Task: estimate the PET-MAD-S 1.6 (machine-learned potential) result for rhombohedral Mg4CdS4Se (R3m).
Answer: lowest optical-branch frequency at the BZ center (negative for an imaginary mode) 34.67 cm^-1

Task: estimate the HSE result for tetragonal SnZnCs2Te4 (I-42m).
Answer: lowest optical-branch frequency at the BZ center (negative for an imaginary mode) 36.46 cm^-1

Task: estimate the HSE result for rhombohedral SnSc2As (R-3m).
Answer: lowest optical-branch frequency at the BZ center (negative for an imaginary mode) 106.7 cm^-1

Q: What does GGA-PBEsol give for rhombohedral W6Nb (R-3m)?
A: The lowest optical-branch frequency at the BZ center (negative for an imaginary mode) is 139.2 cm^-1, the phonon contribution to the basal-plane electrical resistivity at 300 K is 4.467 μΩ·cm, the ρc (phonon-limited, 300 K) is 4.226 μΩ·cm, the λ is 0.204 and the mean free path of electrons at 300 K is 23.07 nm.

Q: What does r²SCAN give for Ti3InN (Pm-3m) (+4.5% uniaxial strain along [001], other dimensions held)?
A: The lowest optical-branch frequency at the BZ center (negative for an imaginary mode) is 159.7 cm^-1.

Q: What does HSE give for tetragonal CdTi2 (I4/mmm)?
A: The lowest optical-branch frequency at the BZ center (negative for an imaginary mode) is 101.9 cm^-1.

Q: What does GFN1-xTB (tight binding) give for Cu8Ga (I4/mmm)?
A: The lowest optical-branch frequency at the BZ center (negative for an imaginary mode) is 20.77 cm^-1.

Task: estimate the r²SCAN result for chalcopyrite GaCuTe2 (I-42d) (+1.5% [001] uniaxial strain).
Answer: lowest optical-branch frequency at the BZ center (negative for an imaginary mode) 60.20 cm^-1

Q: What does rigid-ion Morse (force field) give for monoclinic MgSiO3 (C2/m)?
A: The lowest optical-branch frequency at the BZ center (negative for an imaginary mode) is 150.2 cm^-1.

Task: estimate the HSE result for tetragonal Sn4Ni (I4/mmm) (biaxial ε∥ = -2.4%, (001) plane).
Answer: lowest optical-branch frequency at the BZ center (negative for an imaginary mode) 39.19 cm^-1

Task: estimate the LDA result for half-Heusler ZnLiSb.
Answer: lowest optical-branch frequency at the BZ center (negative for an imaginary mode) 159.5 cm^-1

Q: What does BEEF-vdW give for monoclinic GaIn5AsPSb4 (Cm)?
A: The lowest optical-branch frequency at the BZ center (negative for an imaginary mode) is 30.19 cm^-1.

Q: What does PET-OMat-S (machine-learned potential) give for tetragonal NiAlP (I4/mmm)?
A: The lowest optical-branch frequency at the BZ center (negative for an imaginary mode) is 90.11 cm^-1.

Q: What does GGA-PBEsol give for tetragonal CdAs2 (I4122)?
A: The lowest optical-branch frequency at the BZ center (negative for an imaginary mode) is 49.84 cm^-1, the directionally averaged lattice thermal conductivity κL at 300 K is 3.034 W/mK, the lattice thermal conductivity κ⊥ (normal to c) at 300 K is 2.261 W/mK, the κph ∥ c at 300 K is 4.579 W/mK and the Tr(κL)/3 at 300 K with zero isotopic mass variance is 3.050 W/mK.

Q: What does r²SCAN give for L12 Rh3Zr (biaxial ε∥ = +2.4%, (111) plane)?
A: The lowest optical-branch frequency at the BZ center (negative for an imaginary mode) is 130.9 cm^-1.

Task: estimate the rVV10 result for BCl3 (P63/m) (at 3 GPa).
Answer: lowest optical-branch frequency at the BZ center (negative for an imaginary mode) 68.07 cm^-1